Calculated properties

Formula & Space group & System & Method & Remark & Result \\
\hline
*CH$_3$C(O)O + *O → *CH$_2$C(O)O + *OH on Ir(100) & - & - & RPBE//rev-vdW-DF2 & not checked against measurements & reaction energy with each species adsorbed separately 0.35 eV \\
single Sb atom adsorbed at a close-packed step of Nb(110) & - & - & RPBE & not checked against measurements; the slab's magnetism may be an artefact & E$_{ads}$ at the step foot (vs. free atom, negative = bound) -4.616 eV \\
α-quartz SiO$_2$ & - & C-Li pair (C$_{O}$–Li$_{i}$), total magnetic moment 0 μB for q = +3 and 1 μB for q = +2 & DD-r2SCAN & the same atoms are lower as another defect; one charge is never the lowest (negative U); the pair isn't bound at some charges; an unsure charge correction; such barriers missed their lab check, and real ones can be far lower & height of the crossing point above the initial-state minimum in the configuration coordinate diagram, hole capture at q = +2 0.31 eV; Marcus-theory energy barrier to hole capture, initial charge +2 0.27 eV \\
a 3-atom Pd cluster on monolayer 1T-HfS2 & - & lowest form found, unreacted with the surface & PBEsol & the same calculation in r2SCAN+rVV10 missed its lab check; rests on an intact structure that is metastable against reacting with the surface & single-atom removal energy, referenced to an isolated adatom on the surface -0.01 eV \\
Al$_3$Y & P6$_3$/mmc, #194 & site-exchange disorder, S$_{LRO}$ = 0.75, versus 1 for the ordered crystal and 0 for random site occupancy & r2SCAN on PBEsol geometries & the lattice partly rebuilt itself on relaxing & DOS at E$_F$ 0.40 states/(eV atom); total energy per atom referenced to the perfect lattice 0.147 eV per atom \\
amorphous oxide of Ga and Zn in the atomic ratio 2:1 & - & O atom (bonded to 3 Ga; 3.56 Å from the defect) at an O vacancy (charge 0; the missing O was bonded to 3 Ga; nearest metals Ga at 1.4 Å, Ga at 1.6 Å, Ga at 2.0 Å, Zn at 3.4 Å and Ga at 3.5 Å) & r2SCAN & not checked against measurements; a learned potential made the glass; with the core hole its sign may differ & initial-state oxygen 1s core-electron binding energy minus its mean value in the film without defects -0.78 eV; initial-state contribution to the O 1s binding energy shift, referenced to the same atom with no defect present -0.27 eV \\
α-Ge & - & interstitial B atom, defect charge of -1 & r2SCAN & rough, as its electronic state depends on the k-points & B self-force constant along the softest principal axis 7.6 eV/Å²; middle eigenvalue of the on-site force-constant matrix of B 7.9 eV/Å²; on-site spring constant k$_{max}$ of boron in the direction of greatest stiffness 20.5 eV/Å² \\
surface reaction CH$_3$CH$_2$OH(ads) → CH$_3$CHOH(ads) + H(ads) on Cp-covered Rh(111) (1.9 Cp nm⁻²) & - & 1.57 nm² of surface per periodic cell & optB88-vdW//rev-vdW-DF2 & not checked against measurements & reaction energy with each species adsorbed separately -0.03 eV \\
8 Zn_Ca in 16-formula-unit wurtzite CaO & - & single SQS, relaxed to zero stress & r2SCAN+rVV10 & not checked against measurements; the wurtzite cell's phonons weren't tested & E − E$_{RS}$ 73.1 meV per formula unit \\
cleavage of the SiH$_2$-Si back bond (the Si-Si bond) by water with H$_3$PO$_4$ as helper on an edge of a ten-atom Si cluster capped with H, representing a Si(100) face, in aqueous solution & - & explicit solvation by 3 extra waters, 1 molar etchant, direct channel, not via an adduct & LC-ωPBE-D3(BJ)/SMD//B3LYP-D4 & this method missed its lab check & Gibbs free energy of the reactant complex relative to the separated reactants at 25 °C 33.6 kJ mol⁻¹; free energy of the first TS referenced to the isolated reactants, Si-O forming, Si-Si breaking, 2 H transferred, T = 25 °C 137.1 kJ mol⁻¹; relative Gibbs energy ΔG of the intermediate (bond cleaved, incoming group bound to the central atom, 25 °C, separated reactants as zero) 131.1 kJ mol⁻¹; G$_{rel}$ of the 2nd TS (2 H transfers, T = 25 °C, zero at isolated reactants) 139.9 kJ mol⁻¹; relative Gibbs energy of the post-reaction complex (25 °C, separated reactants as zero) -6.8 kJ mol⁻¹ \\
amorphous phase of InGaZnO$_4$ (3 K/ps quench) & - & In atom (bonded to 7 O at 2.17 to 2.52 Å), defect-free quenched configuration #6 & r2SCAN with semicore states & such values missed their lab check, which had only other elements; a learned potential made the glass & ¹¹⁵In NMR quadrupolar coupling parameter C_Q -210 MHz \\
cubic Y2O3 & Ia-3 & Ge on Y's site next to a vacancy of O, charge 0, spin 1/2, on the Y site with 6 O at a mean 2.28 Å, about C1 symmetry, nucleus: Ge with 2 O at 1.92 Å, part of the defect and with the most spin & HSE06 & this charge is never the stable one; the isotropic part lacks core polarization & a$_{iso}$(⁷³Ge) -215 MHz; ⁷³Ge axial hyperfine parameter b (defined by A∥ = a + 2b) -17.2 MHz \\